DFT results

1. N substituting for O near the a-HfO$_2$/a-SiO$_2$ interface, at a depth of 1.3 Å in amorphous HfO$_2$ from interface 1, 3-fold coordinated by Hf: HSE06 (remark: one site in one model; a metastable level; includes a wider rearrangement of the stack; an unsure charge correction; this method missed its lab check) transition level above valence band of amorphous HfO2 (+3/+2) 1.27 eV, transition level below conduction band of amorphous HfO2 (+3/+2) 4.29 eV, transition level above valence band of amorphous SiO2 (+3/+2) 2.08 eV, transition level below conduction band of amorphous SiO2 (+3/+2) 5.39 eV